Calculated properties

We ran GW (G₀W₀@r2SCAN) on a (100) slab of NaAlSe2 [I4/mcm, No. 140] (3.8 Å film) and found that its calculated lowest direct bandgap is 5.650 eV.
We ran r2SCAN+D3(BJ)-ATM on NaBi2NbO6 [P21/c] and found that its calculated lowest direct bandgap is 2.826 eV.
When CoAlCl6 [C2, No. 5] is calculated with HISS, the calculated lowest direct bandgap is 4.218 eV and the hole effective mass (harmonic mean over directions) is 1.741 m0.
We ran HISS+SOC on a (010) slab of Ba2HgO2Br2 [C2/m, No. 12] (10.6 Å film) and found that its calculated lowest direct bandgap is 4.904 eV.